Ca2Ag2Sn2Te5 [P3m1] / HSE06 / theoretical least direct gap: 1.09 eV
ZnGeCl4 [P21/m] / r2SCAN+D4 / volume: 27.7 Å³ per atom